Simulation summary

* Ga₁₅P₅Se₁₁ [Cm]: r2SCAN+rVV10 ΔEf -0.60 eV/atom
* Sc₃SeS₂ [P-3m1]: DFT (r2SCAN) ΔEf -2.01 eV/atom
* Mg₂Pd₂GeTe [P-4m2]: r2SCAN+rVV10 ΔEf -0.56 eV/atom
* Sr₂B₃C₁₂PN₃ [P321]: DFT (r2SCAN) ΔEf -0.58 eV/atom